Calculated properties

a mean-field microkinetic model on RPBE//rev-vdW-DF2 (worse than guessing on published processes) run on Ti(CH3CH(CH3)O)4/SiH3CH3 thermal ALD of TiSi2 on Si-terminated C49-TiSi2(021) (a < c < b setting), doses: 10 Pa for 2 s then 100 Pa for 10 s, with 5 s purges (remark: this model missed its lab check; growth from the precursor alone may be false; the model has no sink for the precursor's carbon, so any that stays limits growth; no growth of TiSi2, with solid SiC favoured; that may be false, as this functional puts deposition too far uphill; not yet steady) finished: net Si growth per cycle (400 °C) = 0.022 atoms/nm², net Ti growth per cycle (400 °C) = 0.00 atoms/nm²
a mean-field microkinetic model on r2SCAN+rVV10//rev-vdW-DF2 (worse than guessing on published processes) run on thermal ALD of ZrSi2 on Si-terminated ZrSi2(021) (axes c < a < b) from ZrBr4, then SiH3CH3, doses: 10 Pa for 2 s then 100 Pa for 10 s, with 5 s purges (remark: this model missed its lab check; saturation is unsure, as dense layers rebuild the surface; no growth of ZrSi2, with solid C favoured; that may be false, as this functional puts deposition too far uphill) finished: net Si growth per cycle (300 °C) = 0.0054 atoms/nm², net Zr growth per cycle (300 °C) = 0.00 atoms/nm²